Computed values

- tetragonal CuIn4Ir (space group No. 123): DFT (PBEsol) lowest optical phonon at the zone centre (negative if imaginary) 80.41 cm⁻¹, resistivity from phonons at 300 K (in the basal plane) 9.757 μΩ cm, resistivity from phonons at 300 K (along c) 11.23 μΩ cm, electron-phonon coupling constant λ 0.396, electrons' mean free path at 300 K 10.58 nm
- rhombohedral Ag3F7Ti (space group No. 160): DFT (PBEsol) lowest optical phonon at the zone centre (negative if imaginary) 52.69 cm⁻¹, mean electronic relative permittivity 3.968, long-wavelength refractive index (mean over directions) 1.992, birefringence (extraordinary less ordinary index) -0.053
- Ca2Y4SO7 (space group R3m), on the lattice of Ca2In4SO7: r2SCAN+D3(BJ)-ATM lowest optical phonon at the zone centre (negative if imaginary) 46.71 cm⁻¹, mean electronic relative permittivity 3.914, long-wavelength refractive index (mean over directions) 1.978, birefringence (extraordinary less ordinary index) 0.016
- dolomite-type C2MgO6Sr, +2% biaxial strain in the (0001) plane: r2SCAN meta-GGA lowest optical phonon at the zone centre (negative if imaginary) 87.18 cm⁻¹, mean electronic relative permittivity 2.611, long-wavelength refractive index (mean over directions) 1.616, birefringence (extraordinary less ordinary index) -0.176
- PbZn3Se2STe (space group Cm): DFT-LDA lowest optical phonon at the zone centre (negative if imaginary) 53.96 cm⁻¹
- inverse Heusler Mn2RuSn, -1.5% biaxial strain in the (111) plane: r2SCAN meta-GGA lowest optical phonon at the zone centre (negative if imaginary) 145.6 cm⁻¹
- tetragonal Ba2BrGaO3 (space group No. 129), on the lattice of Ba2InO3Br: r2SCAN meta-GGA lowest optical phonon at the zone centre (negative if imaginary) -184.7 cm⁻¹, mean electronic relative permittivity 4.115, long-wavelength refractive index (mean over directions) 2.029, birefringence (extraordinary less ordinary index) -0.104
- Cs2SrCdCl6 (space group Fm-3m), +1.6% biaxial strain in the (110) plane: r2SCAN+D4 lowest optical phonon at the zone centre (negative if imaginary) -29.77 cm⁻¹, mean electronic relative permittivity 2.718, long-wavelength refractive index (mean over directions) 1.649
- rhombohedral NTi2Zn (space group No. 166): PET-OMat-S (machine-learned potential) lowest optical phonon at the zone centre (negative if imaginary) 126.8 cm⁻¹
- CdTiO3 (space group R3c), on the lattice of MgTiO3: DFT (PBEsol) lowest optical phonon at the zone centre (negative if imaginary) 97.11 cm⁻¹, mean electronic relative permittivity 6.617, long-wavelength refractive index (mean over directions) 2.572, birefringence (extraordinary less ordinary index) -0.023
- tetragonal AlMo4 (space group No. 87): PET-MAD-S 1.6 (machine-learned potential) lowest optical phonon at the zone centre (negative if imaginary) 163.6 cm⁻¹
- Hf2GaC (space group P63/mmc): DFT (PBEsol) lowest optical phonon at the zone centre (negative if imaginary) 52.69 cm⁻¹, resistivity from phonons at 300 K (in the basal plane) 12.56 μΩ cm, resistivity from phonons at 300 K (along c) 67.38 μΩ cm, electron-phonon coupling constant λ 0.250, electrons' mean free path at 300 K 10.74 nm
- tetragonal PdPt6Ti (space group No. 123), +1% biaxial strain in the (001) plane: DFT (PBEsol) lowest optical phonon at the zone centre (negative if imaginary) 89.03 cm⁻¹
- La3SnO (space group Pm-3m), -1.6% biaxial strain in the (001) plane: SevenNet-0 (machine-learned potential) lowest optical phonon at the zone centre (negative if imaginary) 34.32 cm⁻¹
- tetragonal Li3SbTe4 (space group No. 121): r2SCAN meta-GGA lowest optical phonon at the zone centre (negative if imaginary) 32.94 cm⁻¹
- fluorite-type PtSn2, -1.2% biaxial strain in the (110) plane: HSE06 hybrid DFT lowest optical phonon at the zone centre (negative if imaginary) 127.5 cm⁻¹